the reaction CCCC* → CCC* + C* on Al/Sc-terminated Al3Sc(111)
functional: RPBE//rev-vdW-DF2
activation energy (E$_a$) relative to the adsorbed reactant state: 1.55 eV

Si(100)-2×1 surface saturated with H–Si–Si–OH dimers, all oriented the same way within a row, C atom (in CO2; bonded to 2 O, and to Si of the surface) of reacted CO2 (inserted into a surface Si-Si bond), surface coverage 0.85 nm⁻²
functional: r²SCAN ΔSCF on r²SCAN+rVV10 geometries
remark: other products may be lower; less sure, as electrons probably drifted into a level that the hole pulls down
C 1s BE (vs. E$_{vac}$ of the adsorbate-free surface, one-point calibration to experiment): 291.87 eV

surface reaction CH$_2$CH* + O* ⟶ C$_2$H$_2$* + OH* on the Ni(111) slab
functional: r²SCAN+rVV10//rev-vdW-DF2
remark: the same calculation in rev-vdW-DF2 missed its lab check
activation energy relative to the separately adsorbed reactants: 0.98 eV

polar Pca2₁ HfO$_2$ with cation-site fractions of 3.12% Lu and 3.12% Ta, stress-free boundary conditions, one quasirandom Hf$_{30}$LuTaO$_{64}$ simulation cell, whole-cell polarization switching that swaps polar and spacer layers
functional: DFT (PBEsol)
remark: the same calculation in r2SCAN+rVV10 missed its lab check; another path to the same state is lower; real films switch at far lower fields
homogeneous-switching coercive field from the path's steepest slope, forward: 15.4 MV/cm
intrinsic coercive field for backward switching, from the steepest slope of the energy path: 15.9 MV/cm

(1,5-cyclooctadiene)dimethylplatinum adsorbed on hydroxylated α-Al2O3(0001), with 15.3 bridging OH per nm², associative (non-dissociative) adsorption at 0.73 nm⁻²
functional: r²SCAN+rVV10
adsorption-induced deformation energy of the surface: 0.05 eV
molecular deformation energy on adsorption: 0.03 eV
E$_{int}$ between the deformed adsorbate and surface: -0.97 eV
nonlocal vdW term of the adsorption energy: -0.56 eV

amorphous SiO_x network with stoichiometry x = 1.75 (represented by Si$_{40}$O$_{70}$), reaction Si-Si + H2O → Si-OH + H-Si of one molecule with one Si-Si bond, at one 2.32 Å bond picked for a low transition state and as typical, with the attacked Si bonded to 3 O and 1 Si, and the leaving Si to 3 O and 1 Si at angles of 103°, 111° and 119° to the bond
functional: rev-vdW-DF2 on r²SCAN+rVV10 geometries
remark: not checked against measurements; the glass is a bond-switching model
pre-reactive complex energy relative to the separated reactants (free molecule and empty glass): -0.43 eV

gaseous Si(OMe), name: methoxosilicon
functional: ωB97M-V//ωB97X-D3(BJ)
remark: not checked against measurements
vertical ionization potential: 6.53 eV
adiabatic ionisation energy: 6.03 eV
vertical electron affinity EA_v: 0.21 eV
AEA: 0.36 eV
anion vertical detachment energy: 0.51 eV

gas-phase dissociative ionization e⁻ + SiF(NMe2) → SiF⁺ + NMe2 + 2 e⁻
functional: B2GP-PLYP-D3(BJ)//ωB97X-D3(BJ)
remark: not checked against measurements
thermodynamic threshold (T = 0 K): 11.51 eV

cyclo[C(CH3)(O)CHCHCHCH] adsorbed on Ru(0001)
functional: rev-vdW-DF2
shortest O–Ru bond length between adsorbate and surface: 1.96 Å
shortest C–Ru bond length between adsorbate and surface: 2.15 Å
longest C-C bond length in the adsorbate: 1.54 Å
d_C–O of the adsorbed species: 1.41 Å

one adsorbed Os atom at an A-type step (square, {100}-like step face) on Os(0001)
functional: transition-state theory on PBEsol with r²SCAN+rVV10's prefactor
remark: the same calculation in r2SCAN+rVV10 missed its lab check on barriers
edge-diffusion jump rate per path along the base of the step at 25 °C: 3.3e-19 s⁻¹
edge-diffusion jump rate per path along the base of the step at 100 °C: 6.3e-13 s⁻¹
edge-diffusion jump rate per path along the base of the step at 250 °C: 9.2e-06 s⁻¹
edge-diffusion jump rate per path along the base of the step at 400 °C: 0.086 s⁻¹

isolated Sn⁰–W⁰ atom pair, state: lowest found, energy reference: free atoms
functional: scalar-relativistic ωB97M-V
remark: not checked against measurements
E$_{int}$ at R = 0.9 Å: 446.4 eV
E$_{int}$ at R = 1 Å: 282.1 eV

F_O defect in melt-quenched amorphous InGaZnO$_4$ (quench rate: 3 K/ps), avg. over sites
functional: HSE06 (relaxed in HSE06)
remark: a learned potential made the glass; not checked against measurements
reaction energy ΔE for V_O (charge 0) + ½F$_2$ → filled site (charge +1) with E$_F$ at the conduction band minimum (negative if favourable): -4.31 eV
reaction energy ΔE for V_O (charge +2) + ½F$_2$ → filled site (charge +1) with E$_F$ at the conduction band minimum (negative if favourable): -4.66 eV

the gas-phase reaction BH2(OEt) → BH(OEt) + H
functional: PBE0-D3(BJ)
remark: not checked against measurements
bond-breaking enthalpy at 298 K: 417.3 kJ mol⁻¹
entropy of reaction at 298 K and 1 bar: 119 J/(mol K)

single molybdenum adatom on the bare NiSi(010) surface indexed in the Pnma setting with b as the smallest lattice parameter
functional: r²SCAN+rVV10
remark: this method missed its lab check on barriers; probably depends on the cell's size; the thin slab distorts; the surface is metastable, as it has a lower form
hopping diffusion barrier along the second easiest direction: 2.716 eV

gaseous GeCl(NCMe), name: (acetonitrile)chlorogermanium
functional: ωB97M-V//ωB97X-D3(BJ)
remark: not checked against measurements
adiabatic ionisation energy: 5.96 eV

Y,Ti-codoped t-Hf$_{0.5}$Zr$_{0.5}$O$_2$ (P42/nmc) with 12.5% Y and 6.25% Ti on the cation sublattice and 3.12% of O sites vacant for charge compensation, no applied stress, one SQS realization with cell contents Hf$_{13}$Zr$_{13}$Y$_4$Ti$_2$O$_{62}$
functional: HSE06 hybrid DFT
remark: not checked against measurements; the tetragonal cell is distorted, and is tetragonal only on average
minimum pseudocubic lattice parameter: 5.099 Å
median of the three pseudocubic lattice parameters: 5.115 Å
longest pseudocubic axis: 5.190 Å